Calculated properties

DFT (r2SCAN) gives orthorhombic Na$_2$NiO$_2$ (space group Cmc2$_1$) (remark: signs depend on the cell's orientation) a second-harmonic coefficient (d31) of 2.64 pm/V, a second-harmonic coefficient (d33) of 1.70 pm/V and a second-harmonic coefficient (d32) of -0.08 pm/V.
DFT (r2SCAN) predicts that sinoite (Si$_2$ON$_2$) (remark: signs depend on the cell's orientation) has a second-harmonic coefficient (d32) of 1.00 pm/V, a second-harmonic coefficient (d33) of -0.65 pm/V and a second-harmonic coefficient (d31) of 0.52 pm/V.
DFT (r2SCAN) gives La3CdAlS7 (space group P63) (remark: signs depend on the cell's orientation) a second-harmonic coefficient (d33) of -0.69 pm/V and a second-harmonic coefficient (d31) of -0.64 pm/V.
DFT (r2SCAN) predicts that CaSi7N10 (space group Pc) (remark: signs depend on the cell's orientation) has a second-harmonic coefficient (d13) of -0.30 pm/V and a second-harmonic coefficient (d33) of -0.12 pm/V.
DFT (r2SCAN) gives Cd4OS3 (space group Pmn21) (remark: signs depend on the cell's orientation) a second-harmonic coefficient (d32) of 0.13 pm/V and a second-harmonic coefficient (d31) of -0.01 pm/V.
DFT (r2SCAN) predicts that tetragonal La$_2$AgCuO$_2$Te$_2$ (space group P-4m2) (remark: signs depend on the cell's orientation) has a second-harmonic coefficient (d31) of -0.63 pm/V.
DFT (r2SCAN) gives Cu2Al2SeS3 (space group C2) (remark: signs depend on the cell's orientation) a second-harmonic coefficient (d16) of -4.81 pm/V, a second-harmonic coefficient (d22) of -3.43 pm/V, a second-harmonic coefficient (d23) of 3.29 pm/V and a second-harmonic coefficient (d14) of 0.97 pm/V.
DFT (r2SCAN) gives tetragonal Mg$_2$SnSiN$_4$ (space group I-42m) (remark: signs depend on the cell's orientation) a second-harmonic coefficient (d14) of 0.46 pm/V.
DFT (r2SCAN) predicts that orthorhombic Na$_2$ZnSi$_2$O$_6$ (space group Fdd2) (remark: signs depend on the cell's orientation) has a second-harmonic coefficient (d33) of 0.19 pm/V, a second-harmonic coefficient (d31) of -0.17 pm/V and a second-harmonic coefficient (d32) of 0.05 pm/V.
DFT (r2SCAN) gives α-cristobalite AlPO$_4$ (remark: signs depend on the cell's orientation) a second-harmonic coefficient (d14) of 0.11 pm/V.
DFT (r2SCAN) gives tetragonal ordered In$_{0.5}$Ga$_{0.5}$N (space group I-42d) (remark: signs depend on the cell's orientation) a second-harmonic coefficient (d14) of -0.86 pm/V.
DFT (r2SCAN) gives monoclinic ordered Ga$_{0.25}$Al$_{0.75}$N (space group Pm) (remark: signs depend on the cell's orientation) a second-harmonic coefficient (d11) of -1.63 pm/V, a second-harmonic coefficient (d32) of -0.68 pm/V, a second-harmonic coefficient (d33) of 0.64 pm/V, a second-harmonic coefficient (d13) of -0.48 pm/V, a second-harmonic coefficient (d12) of -0.41 pm/V and a second-harmonic coefficient (d31) of -0.07 pm/V.
DFT (r2SCAN) predicts that Pr3Si6N11 (space group P4bm) (remark: signs depend on the cell's orientation) has a second-harmonic coefficient (d31) of 4.07 pm/V and a second-harmonic coefficient (d33) of -3.52 pm/V.
DFT (r2SCAN) predicts that hexagonal ordered InSe$_{0.75}$S$_{0.25}$ (space group P6$_3$mc) (remark: signs depend on the cell's orientation) has a second-harmonic coefficient (d33) of 0.02 pm/V.
DFT (r2SCAN) predicts that RhAsS (space group Pca21) (remark: signs depend on the cell's orientation) has a second-harmonic coefficient (d33) of -1.95 pm/V.
DFT (r2SCAN) gives orthorhombic La$_2$CuAlS$_5$ (space group Cmc2$_1$) (remark: signs depend on the cell's orientation) a second-harmonic coefficient (d33) of 1.49 pm/V.
DFT (r2SCAN) predicts that monoclinic CuAlTeS (space group Cc) (remark: signs depend on the cell's orientation) has a second-harmonic coefficient (d13) of -14.6 pm/V, a second-harmonic coefficient (d32) of 8.50 pm/V, a second-harmonic coefficient (d12) of -8.44 pm/V, a second-harmonic coefficient (d31) of -6.24 pm/V, a second-harmonic coefficient (d11) of -4.05 pm/V and a second-harmonic coefficient (d33) of 2.56 pm/V.